Calculated properties

Task: estimate the PBEsol result for MgTlO6I [P312].
Answer: bulk modulus B0 123 GPa

Task: estimate the PET-MAD-S 1.6 (machine-learned potential) result for Pt4Ta3Nb [I4/mmm].
Answer: bulk modulus B0 230 GPa

Q: What does PET-OMat-S (machine-learned potential) give for Cd2Hg2ZnTe5 [R3m]?
A: The bulk modulus B0 is 34 GPa.

Task: estimate the PBEsol result for Cs2InSb [Amm2].
Answer: bulk modulus B0 13 GPa

Task: estimate the SevenNet-0 (machine-learned potential) result for ZnNiO2 [Pmmm].
Answer: bulk modulus B0 179 GPa

Q: What does EAM (force field) give for PtAg2Cu4 [I4/mmm] (remark: doubtful: it relaxed to a cell whose proportions differ from the given one's by over 8%)?
A: The bulk modulus B0 is 107 GPa.

Task: estimate the SevenNet-0 (machine-learned potential) result for RuPtO4 [Cmmm].
Answer: bulk modulus B0 256 GPa

Q: What does PBEsol give for Ca2MgS3 [P-3m1]?
A: The bulk modulus B0 is 66 GPa.

Task: estimate the PBEsol result for Ca4ZnSe5 [I-4m2].
Answer: bulk modulus B0 38 GPa

Task: estimate the PBEsol result for BeCdSn2SbAs3 [Cm].
Answer: bulk modulus B0 57 GPa

Task: estimate the PBEsol result for ZrTa3Ge2 [I4mm].
Answer: bulk modulus B0 179 GPa

Q: What does PBEsol give for BeO2 [Pa-3]?
A: The bulk modulus B0 is 214 GPa.

Q: What does PET-OMat-S (machine-learned potential) give for In2Ga3AsBi4 [Imm2]?
A: The bulk modulus B0 is 35 GPa.

Task: estimate the PBEsol result for WPdSi2 [P4/mmm].
Answer: bulk modulus B0 206 GPa

Q: What does PET-OMat-S (machine-learned potential) give for Cu2InGaSe3S [Cm]?
A: The bulk modulus B0 is 60 GPa.

Q: What does PBEsol give for Au2PdSn [I-4m2]?
A: The bulk modulus B0 is 145 GPa.

Q: What does r2SCAN give for Ba2Cd2Cu4ZnHg [C222]?
A: The bulk modulus B0 is 52 GPa.

Q: What does PBEsol give for TiW2Sn [Ama2]?
A: The bulk modulus B0 is 214 GPa.

Q: What does PBEsol give for La2BiSb [P4/mmm]?
A: The bulk modulus B0 is 55 GPa.

Q: What does PBEsol give for TiW2RuN2 [Imm2]?
A: The bulk modulus B0 is 301 GPa.

Task: estimate the HSE06 result for Ba2Ir2RhAuB4 [C222].
Answer: bulk modulus B0 101 GPa

Task: estimate the PET-OMat-S (machine-learned potential) result for CaTiPt2Ge [I-4m2].
Answer: bulk modulus B0 108 GPa

Q: What does PBEsol give for Na8SeS3 [Pm-3m]?
A: The bulk modulus B0 is 29 GPa.

Q: What does HSE06 give for PdPt2In3 [P-3m1]?
A: The bulk modulus B0 is 142 GPa.